Computed values

We ran r2SCAN+rVV10 on the reaction Si-Si + H2O → Si-OH + H-Si of one molecule with one Si-Si bond in amorphous silicon nitride with excess silicon and 13 at.% incorporated H (SiN:H, simulated as Si52N56H16) (at one 2.37 Å bond picked for a low product, with the attacked Si bonded to 3 N and 1 Si, and the leaving Si to 3 N and 1 Si at angles of 98°, 98° and 117° to the bond, at the transition state) (remark: the glass is a bond-switching model) and found that its ν_imag (rest of the glass frozen) is 1453 cm-1, its Si–Si distance between the attacked center and the leaving atom is 2.73 angstrom, its Si–O_mol distance at the attacked Si is 1.82 angstrom, its O–H distance (O from the molecule, H the transferred atom) is 1.30 angstrom and its d(Si_leaving–H_transferred) is 2.38 angstrom.

We ran HSE06 on wz-GaN with a cation-site Y concentration of 25% (zero pressure, one Ga36Y12N48 SQS) (remark: not checked against measurements) and found that its thickness-mode electromechanical coupling coefficient kt² is 8.3 %.

We ran PBEsol on HSE06 geometries on interstitial Nb in diamond cubic Si (Fd-3m) (charge +2, spin 3/2, about Td symmetry, nucleus: Si with 4 Si at 2.34 to 2.44 Å and 1 Nb at 2.49 Å, 2.49 Å from the atom with the most spin, mean of 4 alike) (remark: sensitive to the k-mesh) and found that its local spin population from Voronoi analysis is 0.065 electrons.

When gaseous CuO2 (name: copper dioxide) is calculated with PBE0-D3(BJ)//ωB97X-D3(BJ) (remark: not checked against measurements; the double hybrid and the other functionals disagree; a ground state's spin is unsure), the vertical ionization energy is 10.77 eV, the EA_v is 3.23 eV and the adiabatic electron affinity EA_ad is 3.22 eV.

We ran r2SCAN + Boltzmann transport with a constant mean free path on intermetallic SrHg2In2 (I4/mmm) (crystal structure from r2SCAN) (remark: this method missed its lab check) and found that its 1/(e·abs(mean RH)) at 295 K is 3.22 ×10²² cm⁻³ and its Hall mobility per nm of mean free path at 295 K is 1.32 cm²/(V s).

When N at an interstitial site (N_i) in InGaZnO4 (indium gallium zinc oxide) (P2/m) (Ga and Zn ordered in rows, charge +3, C1 symmetry, local vibrational mode: the 2nd highest of 3 found about its light atoms, mainly a stretch of O-N) is calculated with HSE06 at r2SCAN's lattice (remark: its lab check passed, but had no case like this; further local modes may be missing), the mode frequency (harmonic) is 1343 cm-1.

We ran B2GP-PLYP-D3(BJ)//ωB97X-D3(BJ) on the gas-phase dissociative electron attachment e⁻ + MoCp(NO) → Mo(NO) + Cp⁻ (remark: not checked against measurements; a ground state's spin is unsure) and found that its minimum energy thermochemically required for the reaction at 0 K is 1.98 eV.

When the reaction O-H* + BuCN → O-(BuCN·H)* (BuCN = pentanenitrile) on methylated amorphous SiO2 (a model of SiOCH), with 2.8 Si-CH3 and 1.4 OH per nm² (1.45 nm² cell) is calculated with r2SCAN+rVV10 (remark: one patch of a glass that a learned potential made; the slab may have a lower form), the transition-state Bader charge of the reacting O atom is -1.51 e, the transition-state Bader charge of the reacting H atom is 0.57 e, the transition-state Bader charge of the reacting C atom is 1.03 e and the transition-state Bader charge of the reacting N atom is -1.35 e.

When Rh_3 cluster adsorbed on Ir(111) (most stable structure located, not reacted with the substrate) is calculated with r2SCAN+rVV10 (remark: this method missed its lab check), the binding energy per atom relative to isolated adatoms (positive = bound) is 0.49 eV, the detachment energy of one atom to an isolated adatom is 0.92 eV, the E_form per atom (vs. bulk metal) is 0.81 eV and the mean adsorption energy per atom relative to free atoms (positive = exothermic) is 4.98 eV.

When the reaction HfCl4 → HfCl3* + Cl* at a full inhibitor layer of pyridine (bound by pyridine → pyridine*; 2.5 per nm²), less one molecule per cell, on bare Ru(0001) (1.57 nm² cell) is calculated with r2SCAN+rVV10 (remark: an unconfirmed saddle; the inhibitors move aside, over an unknown barrier), the transition-state Bader charge of the reacting Hf atom is 2.21 e and the transition-state Bader charge of the reacting Cl atom is -0.59 e.

When an isolated system of one neutral carbon atom and one neutral lead atom (pair energy minus the sum of the isolated-atom energies, lowest state found) is calculated with scalar-relativistic r2SCAN (remark: not checked against measurements), the interaction energy ΔE_int at 0.2 Å is 7786.8 eV, the interaction energy ΔE_int at 0.25 Å is 4850.2 eV, the interaction energy ΔE_int at 0.3 Å is 3180.6 eV, the interaction energy ΔE_int at 0.35 Å is 2153.9 eV, the interaction energy ΔE_int at 0.4 Å is 1511.7 eV and the interaction energy ΔE_int at 0.45 Å is 1094.4 eV.

We ran r2SCAN on r2SCAN+rVV10 geometries on an N atom (in H4NSi; bonded to 2 H and Si; accepting an H bond from N) of the adsorbed product of the step N-SiH2I* + NH3 → N-SiH2(NH2)* + HI (earlier: SiH2I2 binds at N-H and loses I as HI) on β-Si3N4(0001) with 6.0 NH2 and 6.0 NH per nm² (coverage 0.67 per nm²) (remark: the product may have lower forms) and found that its net Bader charge of the nitrogen atom in the ground state is -1.60 e, its Bader charge of N with the core hole (hole charge included) is -1.39 e and its core-hole-induced increase in the adsorbate's Bader electron count (overestimates CT) is 0.14.

We ran PBEsol (partly with r2SCAN force constants) + T-matrix and Boltzmann transport on substitutional O on the P site (O_P) in zinc-blende GaP (1E20 defects/cc, defect charge -1, free-carrier scattering off) (remark: the same calculation in r2SCAN missed its lab check on dopants that give free carriers; the defect's scattering is probably a little low; from a small supercell, whose images affect the defect strongly) and found that its κL (300 K, boundary MFP 20 nm) is 6.09 W/m-K, its κL (300 K, boundary MFP 100 nm) is 12.7 W/m-K and its κL (300 K, boundary MFP 1000 nm) is 24.5 W/m-K.

When atomic N adsorbed on Rh(111) precovered with 11.9 F per nm² (1.01 nm² cell) is calculated with RPBE//rev-vdW-DF2 (remark: the same calculation in rev-vdW-DF2 missed its lab check on clean surfaces), the formation energy ΔEf with respect to gaseous NH3 and H2 is 1.69 eV and the change in adsorption energy relative to the clean surface (positive = weaker binding) is 0.92 eV.

When SiH2I(ads) → SiH2(ads) + I(ads) on the Cu(111) surface is calculated with rev-vdW-DF2, the Si–I distance in the transition state, breaking bond is 3.48 angstrom, the modulus of the imaginary harmonic frequency of the transition structure on a rigid slab is 27 cm-1, the transition-state net Bader charge of the adsorbate is -0.09 e and the ZPE correction to the forward barrier is -0.02 eV.

We ran scalar-relativistic r2SCAN on an isolated pair of neutral N and Ti atoms (lowest electronic state found, relative to the separate atoms) (remark: not checked against measurements) and found that its interaction energy ΔE_int at 0.1 Å is 11201.3 eV, its interaction energy ΔE_int at 0.125 Å is 7848.7 eV, its interaction energy ΔE_int at 0.15 Å is 5767.8 eV, its interaction energy ΔE_int at 0.2 Å is 3367.3 eV, its interaction energy ΔE_int at 0.25 Å is 2100.5 eV and its interaction energy ΔE_int at 0.3 Å is 1386.2 eV.